Relaxed structures from a DFT study of N on O's site next to Sn on Ga's site in InGaZnO4 (P2/m)

They can include metastable forms and reference structures, such as a clean host or a free molecule. Learned potentials proposed many of the starting structures, and made any amorphous part.

A periodic cell (Ga23In24NO95SnZn24), relaxed in HSE06:
168
Lattice="-6.6269 -7.6318 8.5523 -6.6422 7.5823 -8.6074 -3.3892 -9.5682 -8.6349" pbc="T T T"
O -9.961 -2.076 -14.819
O -13.335 -5.794 -12.849
O -6.711 -5.778 -12.811
O -8.331 -2.939 -12.77
O -10.031 -0.082 -12.765
O -10.004 -5.773 -12.689
O -11.664 -2.928 -12.665
O -8.313 2.841 -12.628
In -11.682 -4.846 -11.685
In -8.354 -4.835 -11.673
In -10.008 -1.997 -11.658
In -8.322 0.904 -11.673
In -6.684 -1.968 -11.64
O -11.713 -6.765 -10.707
O -6.706 -3.891 -10.664
O -8.374 -1.018 -10.674
O -8.36 -6.735 -10.571
O -10.01 -3.891 -10.555
Zn -5.007 -6.733 -8.751
Ga -13.379 -9.602 -8.656
Zn -11.685 -6.746 -8.717
Zn -6.687 -3.868 -8.681
Zn -8.339 -1.008 -8.689
Ga -6.706 -9.574 -8.631
Ga -8.368 -6.736 -8.627
Ga -10.019 -3.889 -8.612
Ga -5.029 -1.014 -8.585
Ga -6.676 1.853 -8.592
O -13.411 -7.716 -8.445
O -6.755 -7.695 -8.42
O -8.406 -4.857 -8.415
O -10.053 -2.006 -8.421
O -6.713 3.735 -8.399
O -9.97 -7.653 -8.329
O -11.618 -4.812 -8.319
O -4.993 -4.789 -8.276
O -6.635 -1.926 -8.298
O -8.277 0.93 -8.296
O -13.382 -9.627 -6.482
O -8.407 -6.74 -6.453
O -10.04 -3.893 -6.459
O -11.682 -1.04 -6.474
O -6.736 -9.594 -6.449
O -9.955 -9.548 -6.368
O -11.585 -6.697 -6.358
O -3.407 -3.876 -6.418
O -13.235 -3.834 -6.367
O -5.054 -1.016 -6.434
O -6.698 1.84 -6.44
O -8.346 4.677 -6.446
O -14.91 -6.708 -6.262
O -6.638 -3.793 -6.323
O -8.268 -0.958 -6.342
O -9.909 1.889 -6.347
O -4.917 4.74 -6.309
Ga -14.945 -10.599 -6.167
Ga -8.34 -10.515 -6.171
Ga -9.989 -7.671 -6.151
Sn -3.352 -7.643 -6.205
O -5.081 -6.608 -6.205
Ga -11.635 -4.818 -6.155
Zn -11.67 -10.539 -6.097
Zn -13.261 -7.704 -6.068
Zn -8.338 -4.808 -6.059
Ga -5.033 -4.739 -6.107
Zn -9.978 -1.956 -6.074
Ga -6.661 -1.919 -6.126
Ga -8.298 0.921 -6.146
Zn -5.07 -10.564 -6.047
Zn -6.74 -7.669 -6.041
Zn -3.347 -1.936 -6.044
Zn -4.994 0.921 -6.048
Zn -6.64 3.771 -6.038
O -8.351 -10.52 -4.225
O -9.995 -7.68 -4.208
O -11.645 -4.824 -4.213
O -5.016 -4.762 -4.157
O -13.291 -1.972 -4.231
O -6.663 -1.928 -4.185
O -8.3 0.913 -4.203
O -9.997 -13.374 -4.146
O -11.64 -10.525 -4.112
O -13.266 -7.692 -4.074
O -6.67 -7.656 -4.051
O -8.303 -4.795 -4.074
O -9.945 -1.941 -4.09
O -3.325 -1.913 -4.058
O -11.595 0.908 -4.119
O -4.971 0.94 -4.064
In -11.668 -12.446 -3.136
In -8.352 -12.425 -3.144
In -10 -9.585 -3.092
In -6.687 -9.571 -3.062
In -11.641 -6.728 -3.083
In -8.337 -6.714 -3.071
In -13.291 -3.864 -3.087
In -9.979 -3.857 -3.089
In -6.667 -3.831 -3.06
In -11.623 -1.004 -3.111
In -8.313 -0.984 -3.068
In -4.993 -0.972 -3.058
In -1.677 -0.969 -3.066
In -9.95 1.86 -3.119
In -6.64 1.878 -3.06
In -3.326 1.885 -3.067
In -5.034 -6.687 -3.049
In -3.347 -3.823 -3.035
O -11.696 -14.364 -2.173
O -8.345 -14.333 -2.071
O -6.723 -11.498 -2.089
O -8.366 -8.638 -2.077
O -10.005 -5.773 -2.084
O -3.369 -5.76 -2.067
O -11.647 -2.915 -2.096
O -6.668 -0.037 -2.064
O -10 -11.501 -1.989
O -11.638 -8.64 -1.969
O -13.292 -5.773 -1.979
O -8.316 -2.887 -1.955
O -5.023 -2.879 -2.05
O -9.97 -0.031 -1.968
O -5.014 -8.604 -1.949
O -6.674 -5.74 -1.943
O -1.675 -2.855 -1.925
O -3.32 -0.009 -1.939
Ga -8.384 -14.356 -0.17
Zn -6.689 -11.485 -0.102
Zn -8.336 -8.63 -0.095
Zn -9.981 -5.762 -0.1
Zn -3.34 -5.736 -0.084
Zn -11.627 -2.9 -0.11
Zn -4.989 -2.865 -0.07
Zn -6.641 -0.019 -0.078
Ga -10.014 -11.518 -0.044
Ga -5.024 -8.614 -0.012
Ga -6.676 -5.75 -0.005
Ga -8.328 -2.888 -0.014
Ga -1.68 -2.866 0.014
O -8.397 -12.487 0.168
O -10.049 -9.632 0.172
O -11.695 -6.76 0.163
O -5.062 -6.726 0.187
O -6.713 -3.863 0.193
O -8.369 -1.004 0.183
O -1.714 -0.986 0.218
N -9.963 -15.265 0.297
O -6.622 -9.541 0.28
O -8.273 -6.685 0.286
O -9.919 -3.824 0.28
O -3.283 -3.797 0.304
O -11.577 -0.972 0.292
O -4.922 -0.924 0.317
O -6.695 -5.765 2.134
O -8.346 -2.903 2.137
O -8.255 -8.581 2.233
O -9.904 -5.724 2.231
O -4.912 -2.829 2.258
Ga -6.637 -9.542 2.439
Ga -8.293 -6.697 2.424
Ga -9.932 -3.847 2.439
Zn -8.304 -12.362 2.538
Zn -4.984 -6.684 2.508
Zn -6.635 -3.821 2.508
Ga -3.306 -3.814 2.455
O -8.307 -6.701 4.361
In -6.637 -5.735 5.46
O -6.657 -7.653 6.461
Zn -6.629 -7.593 8.436

A periodic cell (Ga23In24NO95SnZn24, charge +2), relaxed in HSE06:
168
Lattice="-6.6269 -7.6318 8.5523 -6.6422 7.5823 -8.6074 -3.3892 -9.5682 -8.6349" pbc="T T T"
O -9.955 -1.952 -14.947
O -13.337 -5.796 -12.773
O -6.667 -5.751 -12.826
O -8.358 -2.928 -12.805
O -9.993 -0.084 -12.794
O -10.003 -5.751 -12.686
O -11.65 -2.928 -12.662
O -8.277 2.764 -12.684
In -8.349 -4.821 -11.697
In -10 -1.988 -11.669
In -6.689 -1.978 -11.696
In -8.321 0.854 -11.664
In -11.666 -4.828 -11.646
O -11.705 -6.753 -10.682
O -6.717 -3.877 -10.669
O -8.354 -1.046 -10.663
O -8.351 -6.717 -10.563
O -9.99 -3.879 -10.543
Ga -13.368 -9.602 -8.661
Zn -11.681 -6.743 -8.697
Zn -5.037 -6.692 -8.673
Zn -6.691 -3.857 -8.701
Zn -8.324 -1.023 -8.685
Zn -9.919 1.85 -8.698
Ga -6.689 -9.557 -8.63
Ga -15.01 -6.763 -8.611
Ga -8.365 -6.74 -8.622
Ga -10.017 -3.889 -8.607
Ga -11.659 -1.069 -8.621
Ga -5.035 -1.005 -8.607
Ga -6.678 1.853 -8.589
Ga -8.283 4.709 -8.591
O -13.398 -7.734 -8.44
O -6.736 -7.691 -8.406
O -8.391 -4.854 -8.386
O -10.044 -2.002 -8.395
O -6.689 3.737 -8.405
O -9.967 -7.661 -8.331
O -11.623 -4.803 -8.324
O -8.263 0.906 -8.282
O -4.993 -4.761 -8.241
O -6.618 -1.935 -8.248
O -13.356 -9.647 -6.49
O -6.715 -9.611 -6.454
O -15.019 -6.786 -6.492
O -8.393 -6.774 -6.47
O -10.058 -3.887 -6.473
O -11.719 -1.01 -6.466
O -9.935 -9.571 -6.374
O -11.605 -6.702 -6.383
O -3.397 -3.852 -6.364
O -13.254 -3.827 -6.378
O -5.043 -0.993 -6.371
O -6.705 1.861 -6.443
O -8.32 4.702 -6.423
O -4.955 -6.648 -6.27
O -8.249 -0.964 -6.293
O -9.903 1.901 -6.325
O -4.879 4.764 -6.328
Ga -14.962 -10.554 -6.198
Ga -10.001 -7.683 -6.192
Ga -11.649 -4.82 -6.179
O -6.617 -3.812 -6.237
Zn -11.651 -10.571 -6.127
Ga -8.315 -10.474 -6.08
Zn -13.309 -7.709 -6.106
Zn -6.673 -7.665 -6.092
Ga -3.351 -7.652 -6.133
Zn -8.353 -4.825 -6.146
Ga -4.999 -4.771 -6.125
Zn -9.995 -1.946 -6.095
Ga -6.637 -1.926 -6.135
Ga -8.287 0.918 -6.124
Zn -4.99 0.96 -6.079
Zn -5.017 -10.52 -6.032
Zn -3.371 -1.929 -5.993
Zn -6.602 3.79 -6.035
O -8.35 -10.543 -4.178
O -10.038 -7.714 -4.245
O -8.399 -4.852 -4.157
O -11.681 -4.837 -4.237
O -8.31 0.931 -4.184
O -11.637 -10.557 -4.132
O -13.29 -7.696 -4.12
O -6.665 -7.69 -4.112
O -5.01 -4.743 -4.126
O -10.007 -1.917 -4.125
O -6.616 -1.936 -4.144
O -11.629 0.942 -4.074
O -4.968 1.02 -4.085
O -9.97 -13.386 -4.043
O -3.468 -1.992 -3.907
In -6.797 -3.888 -3.255
In -8.392 -6.773 -3.177
In -11.669 -12.441 -3.094
In -10.021 -9.599 -3.101
In -6.681 -9.572 -3.062
In -11.665 -6.741 -3.11
In -5.013 -6.739 -3.137
In -13.298 -3.884 -3.099
In -10.046 -3.864 -3.144
In -3.274 -3.931 -3.108
In -11.653 -1 -3.094
In -8.351 -0.977 -3.109
In -5.04 -0.846 -3.114
In -6.655 1.915 -3.055
In -3.315 1.93 -3.061
In -8.341 -12.431 -3.02
In -1.699 -0.974 -3.01
In -9.965 1.866 -3.043
O -11.702 -14.353 -2.101
O -6.705 -11.476 -2.05
O -8.383 -8.646 -2.102
O -6.726 -5.87 -2.079
O -10.022 -5.791 -2.119
O -3.383 -5.767 -2.077
O -11.682 -2.919 -2.103
O -8.443 -2.881 -2.077
O -6.677 -0.032 -2.085
O -10.017 -11.484 -1.956
O -11.664 -8.646 -1.984
O -13.309 -5.79 -1.978
O -9.986 -0.035 -1.971
O -3.348 0.001 -1.957
O -8.356 -14.34 -1.944
O -5.015 -8.608 -1.948
O -1.712 -2.901 -1.944
O -5.783 -3.317 -1.491
N -6.521 -3.649 -0.235
Ga -8.316 -2.833 -0.157
Zn -6.69 -11.463 -0.067
Zn -8.365 -8.66 -0.132
Zn -10.017 -5.741 -0.147
Sn -6.654 -5.708 -0.072
Zn -11.598 -2.901 -0.118
Zn -6.635 -0.024 -0.091
Ga -10.021 -11.483 -0.025
O -8.364 -0.986 0.146
O -8.419 -12.454 0.189
O -10.067 -9.612 0.192
O -11.696 -6.761 0.176
O -4.984 -6.755 0.176
O -1.719 -0.998 0.181
O -9.981 -15.26 0.278
O -6.647 -9.509 0.297
O -8.321 -6.718 0.285
O -9.869 -3.809 0.254
O -3.214 -3.818 0.297
Zn -4.797 -2.762 0.252
O -11.564 -0.968 0.284
O -4.902 -0.869 0.278
O -6.701 -5.687 2.077
O -8.232 -2.952 2.061
O -9.885 -5.696 2.226
O -8.294 -8.563 2.3
O -4.859 -2.818 2.32
Ga -9.878 -3.815 2.406
Zn -8.31 -12.429 2.486
Ga -6.666 -9.533 2.46
Ga -8.313 -6.684 2.482
Zn -4.962 -6.678 2.576
Ga -3.235 -3.82 2.567
Zn -6.585 -3.773 2.681
O -6.705 -9.549 4.4
O -8.291 -6.688 4.399
In -6.632 -5.735 5.589
O -6.675 -7.659 6.532
Zn -6.626 -7.633 8.525

A periodic cell (Ga23In24NO95SnZn24, charge +3, net moment 1 μB), relaxed in HSE06:
168
Lattice="-6.6269 -7.6318 8.5523 -6.6422 7.5823 -8.6074 -3.3892 -9.5682 -8.6349" pbc="T T T"
O -9.969 -1.954 -14.947
O -13.36 -5.785 -12.766
O -6.663 -5.74 -12.826
O -8.358 -2.924 -12.805
O -9.984 -0.087 -12.789
O -10.014 -5.736 -12.689
O -11.655 -2.926 -12.663
O -8.239 2.749 -12.692
In -8.353 -4.814 -11.698
In -9.997 -1.988 -11.669
In -6.687 -1.978 -11.699
In -8.306 0.846 -11.661
In -11.668 -4.819 -11.634
O -11.709 -6.744 -10.68
O -6.715 -3.874 -10.67
O -8.347 -1.05 -10.66
O -8.351 -6.706 -10.562
O -9.988 -3.876 -10.539
Ga -13.386 -9.577 -8.652
Zn -11.681 -6.733 -8.694
Zn -5.036 -6.681 -8.672
Zn -6.69 -3.857 -8.71
Zn -8.311 -1.035 -8.685
Zn -9.896 1.828 -8.716
Ga -6.68 -9.531 -8.65
Ga -8.361 -6.733 -8.621
Ga -10.007 -3.894 -8.602
Ga -11.636 -1.1 -8.615
Ga -5.035 -1.011 -8.611
Ga -6.677 1.847 -8.583
Ga -8.265 4.709 -8.611
O -13.4 -7.717 -8.438
O -6.729 -7.677 -8.402
O -8.38 -4.85 -8.376
O -10.023 -2.012 -8.388
O -6.689 3.733 -8.397
O -9.965 -7.648 -8.329
O -11.615 -4.8 -8.318
O -8.256 0.889 -8.272
O -4.998 -4.755 -8.218
O -6.608 -1.944 -8.225
O -13.363 -9.641 -6.49
O -6.738 -9.62 -6.463
O -15.021 -6.789 -6.49
O -8.389 -6.778 -6.464
O -10.051 -3.888 -6.464
O -11.701 -1.019 -6.458
O -9.932 -9.576 -6.39
O -11.601 -6.702 -6.376
O -13.244 -3.828 -6.375
O -6.709 1.868 -6.443
O -8.355 4.696 -6.44
O -3.394 -3.859 -6.33
O -8.238 -0.967 -6.262
O -5.04 -0.992 -6.325
O -9.905 1.91 -6.34
O -4.892 4.769 -6.323
Ga -14.971 -10.549 -6.194
Ga -9.998 -7.682 -6.192
O -4.959 -6.643 -6.235
Ga -11.64 -4.82 -6.17
O -6.617 -3.812 -6.183
Zn -11.658 -10.552 -6.116
Ga -8.328 -10.475 -6.056
Zn -13.308 -7.702 -6.101
Zn -6.674 -7.669 -6.082
Ga -3.355 -7.651 -6.126
Zn -8.353 -4.831 -6.144
Ga -5 -4.77 -6.116
Zn -9.979 -1.955 -6.074
Ga -6.63 -1.928 -6.125
Ga -8.284 0.918 -6.12
Zn -4.992 0.967 -6.091
Zn -5.032 -10.523 -6.034
Zn -3.366 -1.933 -5.989
Zn -6.621 3.796 -6.036
O -8.351 -10.562 -4.175
O -10.031 -7.723 -4.243
O -11.663 -4.839 -4.227
O -13.325 -1.963 -4.202
O -8.316 0.941 -4.181
O -11.631 -10.556 -4.133
O -13.278 -7.699 -4.118
O -6.662 -7.682 -4.095
O -8.405 -4.862 -4.149
O -5.009 -4.722 -4.083
O -9.982 -1.924 -4.099
O -6.596 -1.948 -4.1
O -11.622 0.945 -4.065
O -4.963 1.063 -4.098
O -9.966 -13.38 -4.048
O -3.455 -1.987 -3.896
In -6.8 -3.894 -3.286
In -8.391 -6.778 -3.169
In -5.016 -0.797 -3.157
In -11.666 -12.434 -3.092
In -10.021 -9.599 -3.096
In -6.675 -9.573 -3.054
In -11.658 -6.743 -3.109
In -4.998 -6.741 -3.136
In -13.272 -3.886 -3.099
In -10.034 -3.867 -3.123
In -3.221 -3.935 -3.142
In -11.642 -0.998 -3.083
In -8.341 -0.968 -3.095
In -6.658 1.933 -3.06
In -3.308 1.95 -3.054
In -8.347 -12.432 -2.988
In -1.68 -0.967 -3.012
In -9.965 1.869 -3.028
O -11.694 -14.339 -2.097
O -8.378 -8.652 -2.097
O -10.013 -5.798 -2.108
O -6.71 -5.824 -2.059
O -3.37 -5.763 -2.09
O -11.665 -2.917 -2.092
O -6.663 -0.019 -2.1
O -6.706 -11.471 -2.037
O -11.66 -8.65 -1.979
O -13.298 -5.793 -1.969
O -8.39 -2.9 -2.046
O -1.68 -2.895 -1.961
O -9.98 -0.033 -1.961
O -3.331 0.024 -1.973
O -8.362 -14.338 -1.932
O -10.023 -11.48 -1.945
O -5.01 -8.609 -1.942
O -5.848 -3.339 -1.247
N -6.651 -3.725 -0.252
Zn -6.683 -11.465 -0.052
Zn -8.371 -8.699 -0.128
Zn -10.029 -5.751 -0.139
Zn -11.624 -2.89 -0.109
Ga -8.41 -2.781 -0.104
Zn -6.641 0.005 -0.109
Ga -8.376 -14.34 0.011
Ga -10.026 -11.487 -0.016
Sn -6.654 -5.828 -0.045
O -8.371 -0.953 0.145
O -8.422 -12.448 0.198
O -10.075 -9.62 0.216
O -11.698 -6.774 0.193
O -4.952 -6.784 0.178
O -3.195 -3.835 0.209
Zn -4.647 -2.679 0.232
O -1.729 -0.999 0.174
O -4.904 -0.842 0.203
O -9.991 -15.253 0.29
O -6.639 -9.506 0.307
O -8.347 -6.757 0.285
O -9.904 -3.816 0.257
O -11.57 -0.96 0.29
O -8.251 -2.942 2.039
O -6.701 -5.706 2.07
O -9.877 -5.693 2.22
O -4.887 -2.832 2.231
O -8.286 -8.57 2.317
Ga -9.899 -3.816 2.421
Zn -8.298 -12.433 2.48
Ga -6.652 -9.535 2.47
Ga -8.323 -6.697 2.505
Zn -4.943 -6.693 2.595
Ga -3.248 -3.829 2.598
Zn -6.617 -3.785 2.688
O -8.283 -6.676 4.406
In -6.627 -5.731 5.597
O -6.666 -7.652 6.539
Zn -6.634 -7.625 8.531

A periodic cell (Ga23In24NO95SnZn24, charge +2), relaxed in HSE06:
168
Lattice="-6.6269 -7.6318 8.5523 -6.6422 7.5823 -8.6074 -3.3892 -9.5682 -8.6349" pbc="T T T"
O -9.955 -1.953 -14.944
O -13.337 -5.796 -12.77
O -6.667 -5.751 -12.822
O -8.358 -2.929 -12.802
O -9.993 -0.084 -12.79
O -10.003 -5.752 -12.682
O -11.65 -2.929 -12.659
O -8.276 2.763 -12.681
In -8.349 -4.822 -11.694
In -10 -1.988 -11.666
In -6.689 -1.979 -11.693
In -8.321 0.853 -11.661
In -11.666 -4.829 -11.642
O -11.705 -6.753 -10.678
O -6.717 -3.877 -10.665
O -8.354 -1.047 -10.66
O -8.351 -6.717 -10.56
O -9.99 -3.879 -10.54
Ga -13.368 -9.603 -8.658
Zn -11.681 -6.744 -8.694
Zn -5.037 -6.693 -8.669
Zn -6.691 -3.858 -8.698
Zn -8.324 -1.024 -8.682
Zn -9.919 1.849 -8.695
Ga -6.689 -9.558 -8.626
Ga -15.01 -6.763 -8.608
Ga -8.365 -6.741 -8.619
Ga -10.017 -3.89 -8.604
Ga -11.659 -1.07 -8.618
Ga -5.035 -1.005 -8.604
Ga -6.678 1.852 -8.585
Ga -8.283 4.709 -8.588
O -13.398 -7.734 -8.436
O -6.736 -7.692 -8.403
O -8.391 -4.854 -8.382
O -10.044 -2.003 -8.391
O -6.689 3.737 -8.401
O -9.966 -7.662 -8.328
O -11.623 -4.804 -8.32
O -8.264 0.905 -8.278
O -4.993 -4.761 -8.238
O -6.618 -1.936 -8.244
O -13.355 -9.648 -6.486
O -6.715 -9.611 -6.45
O -15.019 -6.786 -6.488
O -8.393 -6.775 -6.466
O -10.058 -3.888 -6.469
O -11.719 -1.011 -6.462
O -9.935 -9.572 -6.37
O -11.605 -6.703 -6.379
O -3.397 -3.852 -6.36
O -13.254 -3.828 -6.374
O -5.043 -0.994 -6.368
O -6.705 1.86 -6.44
O -8.32 4.701 -6.419
O -4.955 -6.648 -6.267
O -8.249 -0.965 -6.289
O -9.903 1.9 -6.322
O -4.879 4.763 -6.324
Ga -14.962 -10.555 -6.195
Ga -10.001 -7.684 -6.189
Ga -11.649 -4.82 -6.175
O -6.617 -3.812 -6.234
Zn -11.651 -10.572 -6.124
Ga -8.315 -10.474 -6.077
Zn -13.309 -7.71 -6.103
Zn -6.673 -7.666 -6.088
Ga -3.351 -7.652 -6.129
Zn -8.353 -4.826 -6.142
Ga -4.999 -4.772 -6.122
Zn -9.995 -1.947 -6.092
Ga -6.637 -1.927 -6.132
Ga -8.287 0.917 -6.121
Zn -4.99 0.959 -6.076
Zn -5.017 -10.521 -6.028
Zn -3.371 -1.93 -5.99
Zn -6.602 3.789 -6.031
O -8.35 -10.544 -4.175
O -10.038 -7.715 -4.242
O -8.399 -4.852 -4.153
O -11.681 -4.838 -4.233
O -8.31 0.93 -4.181
O -11.637 -10.557 -4.129
O -13.29 -7.696 -4.117
O -6.665 -7.691 -4.109
O -5.01 -4.744 -4.123
O -10.007 -1.917 -4.122
O -6.616 -1.937 -4.141
O -11.629 0.941 -4.071
O -4.968 1.02 -4.082
O -9.97 -13.386 -4.04
O -3.468 -1.993 -3.903
In -6.797 -3.888 -3.252
In -8.392 -6.774 -3.173
In -11.669 -12.441 -3.091
In -10.021 -9.599 -3.098
In -6.681 -9.573 -3.059
In -11.666 -6.741 -3.107
In -5.013 -6.739 -3.134
In -13.298 -3.884 -3.096
In -10.046 -3.864 -3.141
In -3.273 -3.931 -3.105
In -11.653 -1 -3.09
In -8.351 -0.978 -3.105
In -5.04 -0.846 -3.111
In -6.655 1.915 -3.051
In -3.315 1.929 -3.057
In -8.341 -12.432 -3.016
In -1.698 -0.975 -3.006
In -9.965 1.865 -3.039
O -11.702 -14.354 -2.097
O -8.383 -8.647 -2.098
O -6.726 -5.871 -2.076
O -10.022 -5.792 -2.115
O -3.383 -5.768 -2.073
O -11.682 -2.92 -2.099
O -8.443 -2.882 -2.074
O -6.677 -0.032 -2.082
O -10.017 -11.484 -1.953
O -6.705 -11.476 -2.047
O -11.664 -8.647 -1.98
O -13.309 -5.79 -1.975
O -9.986 -0.036 -1.968
O -3.348 0.001 -1.953
O -8.356 -14.341 -1.941
O -5.015 -8.609 -1.945
O -1.711 -2.902 -1.941
O -5.783 -3.318 -1.487
N -6.521 -3.65 -0.232
Ga -8.316 -2.833 -0.153
Zn -6.69 -11.463 -0.063
Zn -8.366 -8.661 -0.129
Zn -10.017 -5.742 -0.143
Sn -6.654 -5.708 -0.069
Zn -11.598 -2.902 -0.114
Zn -6.635 -0.024 -0.087
Ga -10.021 -11.484 -0.022
O -8.364 -0.987 0.15
O -8.419 -12.455 0.193
O -10.067 -9.612 0.196
O -11.696 -6.762 0.179
O -4.984 -6.756 0.18
O -1.719 -0.999 0.184
O -9.981 -15.261 0.281
O -6.647 -9.509 0.301
O -8.321 -6.719 0.289
O -9.869 -3.81 0.257
O -3.214 -3.818 0.3
Zn -4.797 -2.763 0.256
O -11.564 -0.969 0.288
O -4.902 -0.87 0.281
O -6.701 -5.688 2.08
O -8.232 -2.953 2.064
O -9.885 -5.697 2.229
O -8.294 -8.564 2.304
O -4.859 -2.818 2.323
Ga -9.878 -3.816 2.409
Zn -8.31 -12.43 2.489
Ga -6.666 -9.533 2.463
Ga -8.313 -6.685 2.486
Zn -4.963 -6.678 2.579
Ga -3.235 -3.821 2.571
Zn -6.586 -3.773 2.684
O -6.705 -9.55 4.403
O -8.291 -6.688 4.402
In -6.632 -5.735 5.593
O -6.675 -7.659 6.536
Zn -6.626 -7.634 8.528

A periodic cell (Ga23In24NO95SnZn24, charge +1, net moment 1 μB), relaxed in HSE06:
168
Lattice="-6.6269 -7.6318 8.5523 -6.6422 7.5823 -8.6074 -3.3892 -9.5682 -8.6349" pbc="T T T"
O -9.951 -1.952 -14.946
O -13.338 -5.796 -12.778
O -6.67 -5.753 -12.819
O -8.358 -2.929 -12.801
O -9.993 -0.086 -12.797
O -10.001 -5.755 -12.685
O -11.649 -2.929 -12.664
O -8.285 2.769 -12.678
In -11.667 -4.83 -11.653
In -8.35 -4.824 -11.694
In -10.002 -1.987 -11.669
In -6.69 -1.977 -11.689
In -8.326 0.858 -11.662
O -11.707 -6.753 -10.683
O -6.719 -3.878 -10.665
O -8.357 -1.046 -10.662
O -8.354 -6.719 -10.56
O -9.994 -3.881 -10.545
Ga -13.369 -9.602 -8.662
Zn -11.682 -6.745 -8.7
Zn -5.037 -6.696 -8.67
Zn -6.694 -3.86 -8.695
Zn -8.328 -1.021 -8.684
Zn -9.921 1.85 -8.698
Ga -6.688 -9.556 -8.626
Ga -15.009 -6.763 -8.614
Ga -8.368 -6.742 -8.621
Ga -10.019 -3.892 -8.609
Ga -11.658 -1.07 -8.622
Ga -5.036 -1.005 -8.599
Ga -6.677 1.853 -8.586
Ga -8.279 4.712 -8.587
O -13.398 -7.734 -8.439
O -6.74 -7.689 -8.4
O -8.397 -4.856 -8.387
O -10.045 -2.007 -8.398
O -6.685 3.736 -8.393
O -9.97 -7.663 -8.329
O -11.624 -4.807 -8.325
O -6.623 -1.935 -8.254
O -8.263 0.908 -8.279
O -4.995 -4.766 -8.249
O -13.357 -9.645 -6.485
O -15.018 -6.783 -6.492
O -8.398 -6.774 -6.467
O -10.061 -3.89 -6.473
O -11.716 -1.014 -6.47
O -9.941 -9.571 -6.37
O -6.716 -9.608 -6.447
O -11.608 -6.704 -6.382
O -3.399 -3.855 -6.383
O -13.256 -3.831 -6.38
O -5.045 -0.998 -6.388
O -6.703 1.857 -6.438
O -8.317 4.702 -6.415
O -4.954 -6.654 -6.281
O -6.62 -3.815 -6.255
O -8.253 -0.966 -6.299
O -9.904 1.898 -6.323
O -4.88 4.766 -6.319
Ga -14.962 -10.554 -6.193
Ga -10.004 -7.684 -6.188
Ga -11.652 -4.822 -6.177
Zn -11.654 -10.571 -6.122
Ga -8.318 -10.475 -6.086
Zn -13.312 -7.707 -6.101
Zn -6.675 -7.663 -6.091
Ga -3.35 -7.652 -6.133
Zn -8.354 -4.825 -6.142
Ga -5.001 -4.775 -6.128
Zn -9.995 -1.948 -6.095
Ga -6.641 -1.929 -6.138
Ga -8.288 0.916 -6.125
Zn -4.989 0.953 -6.072
Zn -5.017 -10.518 -6.036
Zn -3.367 -1.93 -5.994
Zn -6.601 3.786 -6.034
O -8.352 -10.543 -4.181
O -10.041 -7.714 -4.242
O -11.683 -4.839 -4.236
O -8.399 -4.849 -4.155
O -6.621 -1.939 -4.151
O -8.311 0.929 -4.185
O -11.64 -10.556 -4.127
O -13.292 -7.695 -4.117
O -6.668 -7.691 -4.113
O -5.015 -4.751 -4.138
O -10.006 -1.918 -4.126
O -11.627 0.94 -4.077
O -4.969 1.011 -4.08
O -9.972 -13.384 -4.045
O -3.442 -1.976 -3.931
In -8.393 -6.772 -3.175
In -6.791 -3.887 -3.248
In -11.669 -12.442 -3.089
In -10.022 -9.599 -3.096
In -6.682 -9.572 -3.065
In -11.668 -6.74 -3.104
In -5.014 -6.737 -3.138
In -13.301 -3.881 -3.098
In -10.046 -3.864 -3.144
In -3.284 -3.917 -3.092
In -11.651 -1.001 -3.094
In -8.35 -0.98 -3.109
In -5.033 -0.86 -3.106
In -6.654 1.909 -3.054
In -3.315 1.924 -3.056
In -8.342 -12.431 -3.023
In -1.694 -0.972 -3.015
In -9.965 1.864 -3.048
O -11.701 -14.354 -2.098
O -6.704 -11.477 -2.054
O -8.382 -8.646 -2.1
O -6.728 -5.87 -2.077
O -10.023 -5.791 -2.117
O -3.386 -5.773 -2.072
O -11.68 -2.92 -2.1
O -8.448 -2.88 -2.071
O -6.681 -0.035 -2.081
O -10.017 -11.485 -1.955
O -11.666 -8.646 -1.98
O -13.309 -5.788 -1.976
O -9.986 -0.035 -1.97
O -8.355 -14.341 -1.947
O -5.016 -8.61 -1.95
O -1.699 -2.893 -1.933
O -3.342 0.003 -1.945
O -5.8 -3.319 -1.463
N -6.543 -3.653 -0.204
Ga -8.325 -2.834 -0.151
Zn -6.691 -11.465 -0.07
Zn -8.364 -8.66 -0.127
Zn -10.02 -5.741 -0.144
Sn -6.658 -5.711 -0.069
Zn -11.6 -2.902 -0.117
Zn -6.638 -0.027 -0.09
Ga -10.02 -11.485 -0.019
O -8.416 -12.458 0.183
O -10.066 -9.612 0.187
O -11.697 -6.759 0.175
O -4.984 -6.757 0.182
Zn -4.794 -2.761 0.238
O -8.368 -0.987 0.154
O -1.717 -0.994 0.199
O -9.977 -15.262 0.276
O -6.645 -9.514 0.293
O -8.329 -6.718 0.288
O -9.876 -3.81 0.262
O -3.21 -3.818 0.312
O -11.563 -0.97 0.287
O -4.903 -0.866 0.295
O -6.702 -5.69 2.081
O -8.24 -2.951 2.073
O -9.889 -5.697 2.232
O -8.287 -8.563 2.29
O -4.861 -2.818 2.316
Ga -9.882 -3.817 2.414
Zn -8.315 -12.427 2.494
Ga -6.664 -9.535 2.458
Ga -8.314 -6.685 2.483
Zn -4.963 -6.681 2.572
Ga -3.237 -3.821 2.559
Zn -6.586 -3.773 2.675
O -6.693 -9.549 4.396
O -8.286 -6.683 4.398
In -6.632 -5.735 5.586
O -6.671 -7.657 6.534
Zn -6.625 -7.635 8.524
